Calculated properties

Crystal & Case & Theory & Remark & Result \\
\hline
aqueous-phase germanium–silicon bond oxidation of Ge(OH)3-SiH3 (a model cluster for SiGe) with H2O2 as the oxidant and F⁻ present & stepwise oxidation mechanism, with 3 additional explicit waters, etchant as a preformed complex at 1 M & ωB97M-V/SMD//B3LYP-D4 & this method missed its lab check; the change with temperature is unreliable; B3LYP-D4 and ωB97M-V disagree, so the saddle may be misplaced; ωB97M-V's barriers for Ge and SiGe are far above those from measured etch rates & Gibbs free energy barrier at 80 °C (largest rise from the reactants or any preceding minimum) 88.9 kJ/mol; common logarithm of the transition-state theory (TST) rate per bond per second with 1 molar pre-associated etchant at 80 °C -0.3 \\
amorphous In-Ga-Zn oxide (In:Ga:Zn = 1:4:1) & O atom (bonded to 4 Ga; 2.59 Å from the defect) at an O vacancy holding two H (charge +2; as one H on metal and a hydroxyl; the missing O was bonded to 2 Ga and 1 Zn; nearest metals Ga at 1.8 Å, Ga at 1.9 Å, Zn at 2.6 Å, Ga at 2.9 Å and Ga at 3.7 Å) & LAK on r²SCAN geometries & such values missed their lab check; a learned potential made the glass; the sign means little, as η is near 1 & oxygen-17 quadrupolar coupling C_Q -1.31 MHz \\
(110)-oriented InP with a clean surface & etch step CH3F(g) → CH3 (on 1 P) + F (on 1 In) (CH3F breaking its C-F bond), surface area of 1.47 nm² per cell & r²SCAN+rVV10 & - & r(F-C) at the TS, bond broken 1.81 Å; ν_imag of the transition state (lower bound) 503 1/cm \\
bare (0001)-oriented Ru & band of the antisymmetric C-H stretch of CH3 bonded to C (4 modes per cell) at the reacting site after the step ZnEt* → Zn* + Et* (earlier: ZnEt2 dissociates at its bond to Et), in-plane cell area of 1.0 nm² & GGA-PBEsol & the product may have lower forms & d_avg of the bonds involved in the stretching mode 1.103 Å \\